- ScGaAl [Immm]: r2SCAN meta-GGA mean ε2 over 800–2500 nm (interband only, no Drude term) 28